Al(N(CH₃)₂)3Br* on γ-TiAl(110) with Al termination was studied in rev-vdW-DF2, where its shortest bond from adsorbate Al to surface Al equals 3.10 Å, its shortest bond from adsorbate N to surface Al equals 2.06 Å, its Al-Br bond length within the adsorbate equals 2.36 Å, its longest Al-N bond length within the adsorbate equals 2.01 Å and its longest C-N bond length within the adsorbate equals 1.50 Å.